Simulation summary

SrMg4O5 (C2/m) by PBEsol → m_h* (harmonic average over directions) 0.905 m_0